When an O atom (in C5H7O2, which has no bond to the surface; bonded to C; accepting 3 H bonds from N; one of 2 alike) of reacted acetylacetone (enol) (split into C5H7O2 (with no bond to the surface) and H (on N)) on NH2/NH-terminated β-Si3N4(10-10) with 4.5 NH2 nm⁻² and 4.5 NH nm⁻² (surface concentration Γ = 0.76 nm⁻²) is calculated with HSE06 ΔSCF on r²SCAN+rVV10 geometries (remark: its lab check passed, but had no case like this; other products may be lower), the BE(O 1s) relative to E_vac of the surface prior to adsorption (single-line experimental calibration) is 534.78 eV. When the ligand transfer O* + GeF4 → O-GeF3* + F*, which hands F to a top Si atom (originally bonded to 4 O) on amorphous SiO2 bearing 1.4 free OH groups per nm² (1.45 nm² slab cell) is calculated with transition-state theory on ωB97M-V//r²SCAN+rVV10 (remark: not checked against measurements; a higher saddle may lie on the way; one patch of a glass that a learned potential made; the saddle covers only a later part of the step; the site is in a strained three-membered ring; the surface is metastable, as it has a lower form), the log10 of the reaction rate per free site (s⁻¹) from the gas at 1 Torr and 150 °C is 0.5, the log10 of the reaction rate per free site (s⁻¹) from the gas at 1 Torr and 250 °C is 0.5, the log10 of the reaction rate per free site (s⁻¹) from the gas at 1 Torr and 350 °C is 0.6, the log10 of the rate coefficient in s⁻¹ for crossing the activation barrier from the adsorbed state, 150 °C is 5.7, the log10 of the rate coefficient in s⁻¹ for crossing the activation barrier from the adsorbed state, 250 °C is 6.9 and the log10 of the rate coefficient in s⁻¹ for crossing the activation barrier from the adsorbed state, 350 °C is 7.8. When gold as a solute on the (111) face of copper (Fm-3m) (unreconstructed vicinal (557), step type: A (close-packed, square microfacet), terrace width: 12.4 Å, coverage: 1 Au/7.6 Å of step) is calculated with DFT-PBEsol (remark: the same calculation in r2SCAN+rVV10 missed its lab check; the binding is too near zero to tell its sign), the energetic preference for the best step site over the best terrace site (positive for accumulation at steps) is 0.02 eV, the step energy change Δβ per unit length (Au moved from terrace to step) is -2 meV/Å, the dilute-limit Boltzmann estimate of log10(best step site occupancy/best terrace site occupancy) at 25 °C is 0.3, the dilute-limit Boltzmann estimate of log10(best step site occupancy/best terrace site occupancy) at 200 °C is 0.2 and the dilute-limit Boltzmann estimate of log10(best step site occupancy/best terrace site occupancy) at 400 °C is 0.1. When a F substitutional on O adjacent to a Mg substitutional on Ti in anatase titanium dioxide (charge 0, spin 1/2, about C2v symmetry, nucleus: Ti with 6 O at 1.84 to 2.07 Å, 2.07 Å from the atom with the most spin, mean of 2 alike) is calculated with PBEsol on HSE06 geometries (remark: this charge is never the stable one), the ⁴⁷Ti Fermi contact term a_iso is 2.67 MHz, the dipolar hyperfine constant T for ⁴⁷Ti (A∥ = a_iso + 2T) is -0.14 MHz, the ⁴⁷Ti quadrupolar coupling constant is 14.0 MHz and the atomic spin population (Voronoi partitioning) is -0.022 electrons.